Computed values

crystal  symmetry  method  result
C15 MgCu$_2$  -  DFT-r2SCAN  net magnetization 0.00 μB per atom
LiLu2Pt3  P63/mmc  DFT-r2SCAN  net magnetization 0.00 μB per atom
Cs2 P2 Pd1  Cmcm, #63  DFT-PBE  V/N 33.1 Å³/atom
Bi1 Sb1  Imm2, #44  r2SCAN+D4  net magnetization 0.00 μB per atom
Cl6 Mo1 Tl2  I4/mmm, #139  r2SCAN+U+rVV10  maximum on-site magnetic moment 1.42 Bohr magnetons; saturation magnetization 0.00 T; E(lowest non-FM order) − E(FM) -5 meV per magnetic atom
Ba1 P2 Th2  I4/mmm, #139  DFT-r2SCAN  net magnetization 0.00 μB per atom
Na2 Pd1 S6  I4/m, #87  r2SCAN+rVV10  heat of formation -0.59 eV/atom
F4 Ga1 Tl1  P4/mbm, #127  HSEsol  V/N 14.6 Å³/atom
Ca3 Mg1 Pb2  I$\bar{4}$2d, #122  DFT-r2SCAN  V/N 33.9 Å³/atom
K2CuMnF6  I4/mmm  r2SCAN+U  ρ$_{calc}$ 3.71 g/cc; formation energy ΔE$_{cp}$ relative to the most competing phases -3 meV per atom
Cs2 F6 Hg1 Zn1  P$\bar{6}$m2, #187  r2SCAN+rVV10  net magnetization 0.00 μB per atom
BaMn(BO3)2  R-3  r2SCAN+rVV10  maximum on-site magnetic moment 2.52 Bohr magnetons; saturation magnetization 0.00 T; E(lowest non-FM order) − E(FM) -1 meV per magnetic atom